Calculated properties

GaIn3As3P deformed to −1.2% strain by PBEsol → mixing enthalpy ΔH_mix relative to the binaries 33.9 meV atom⁻¹
NaBaP (P-62m), (11-21) slab by r2SCAN+rVV10 (remark: may be polar) → surface energy γ 0.71 J m-2
Pa3Te (Pm-3m) by PBE → density ρ 14.16 g/cm^3, cohesive energy Ec 6.19 eV/atom, D(EF) 1.34 per eV per atom
ordered CsIn0.5Al0.5O2 (I-4) by an optimally tuned hybrid (PBE-based) → tuned short-range exact-exchange mixing parameter 27.6 %, quadratic spread of the Wannier function used to tune the functional 3.19 Å²
SrIrBe2 (R-3m), (0001) slab by r2SCAN → surface energy γ 0.90 J m-2
CsNi2S2 (I4/mmm), (001) surface by PBE → E_vac − EF 1.16 eV
ordered BTe0.25Se0.75 (Pm) by HSE06+D3 → net magnetic moment μ 0.00 μB/atom
LaTeCl (P4/nmm) by r2SCAN+rVV10 → formation enthalpy -2.36 eV/atom
LaIr3Al2 (P6/mmm) by r2SCAN → net magnetic moment μ 0.00 μB/atom
marcasite-type iron diphosphide (Pnnm), (001) slab, spin polarisation off by r2SCAN → surface energy γ 2.00 J m-2
Ra2CuO2I (R-3m), (10-14) slab by r2SCAN+rVV10 → ionization potential (IP) 3.58 eV
RbBiO2 (C2/c) by HSE06 → calculated smallest direct band-gap energy Eg,dir 3.05 eV
(Cu, Sc)-codoped Σ5(210) GB in Al by PBE → grain boundary energy (GBE) -0.007 J m-2, solute segregation energy ΔE_seg -0.620 eV per solute, weakest-bound solute segregation energy -0.636 eV, excess free volume per unit boundary area 1.07 angstrom
SnSe, doped with 10^19 cm⁻³ In, grown at 500 °C with anion share 1 by VASP (PBEsol) → decimal logarithm of the hole number density per cubic centimetre 20.10, acceptor ionisation energy 0.0284 eV, common logarithm of the solubility per cubic centimeter 19.90, supersaturation (μ − μ_sat) -0.166 eV
Br/3C-SiC(111) (Si face) by VASP (PBE) (remark: counted from the hydrogen-terminated face) → Δ(surface stress) -10.5 N/m
spinel CdSc2Se4, (100) slab by r2SCAN+rVV10 → EA (semi-local DFT) 4.98 eV, ionization potential (semilocal DFT) 5.80 eV